First-principles data

At the DFT (r2SCAN) level, AgPd2CoMg4 (#166) (remark: not the ground state) shows a ρ of 6.164 g/cc, an average nearest-neighbor distance of 2.710 Å, a length of lattice vector a of 4.494 Å, a lattice parameter c of 22.04 Å and an average Co-site bond length (8 nearest neighbors) of 2.721 Å.
At the hybrid DFT (HSE06) level, Zn3Cr3O8 (#166) (on the lattice of Mo3Zn3O8) shows a total magnetic moment per atom of 0.57 μ_B/atom.
At the DFT (r2SCAN) level, SnRuPtMn (#216) (at 4 GPa) shows a total magnetic moment per atom of 1.26 μ_B/atom.
According to SevenNet-0 (machine-learned potential), SnNb (#139) has an average volume per atom of 23.5 Å^3/atom.
At the AK13 level, IrBaK2O4 (#119) (remark: doubtful) shows an average electron effective mass of 5.80 m0.
According to DFT (r2SCAN), Al5Hf3 (#47) has an E_f of -0.43 eV/atom.
At the DFT (r2SCAN) level, Pt5Au (Cmmm) shows an E_f of 0.04 eV/atom.
At the r2SCAN+rVV10 level, Al4CuRu (#12) shows a density of states within about 0.2 eV of the Fermi energy of 0.204 states/eV per atom.
At the r2SCAN+D3(BJ) level, AlAsSiS (#156) (+0.5% biaxial strain in the (0001) plane) shows a strong optical absorption onset E_onset at 10 μm⁻¹ of 2.847 eV, a spectral reflectance at 589 nm of 26.86 %, a n at 589 nm of 3.152, an extinction coefficient at 589 nm of 0.001, a n at 193 nm of 2.556 and an extinction coefficient at 193 nm of 2.147.
According to hybrid DFT (HSE06), LiNiC2O6 (R-3) (remark: doubtful: it includes the strain energy of another functional's geometry) has an E_f of -1.43 eV/atom.
At the PET-OMAD-S (machine-learned potential) level, InGeP (#156) shows a VRH shear modulus G of 23.91 GPa, a VRH-averaged elastic modulus E of 62.08 GPa, a relative total energy (P63mc phase taken as zero) of -28.22 meV per atom, a Poisson's ratio (Voigt–Reuss–Hill average) of 0.298, an aggregate compressional wave velocity VP of 3.785 km s⁻¹ and a polycrystalline transverse sound velocity of 2.030 km s⁻¹.
At the B1WC level, chalcopyrite GaCuS2 (-1.2% biaxial strain in the (110) plane) shows a calculated band-gap energy of 2.07 eV. Experimentally, unstrained GaCuS2 (I-42d) has a band gap of 2.4 eV.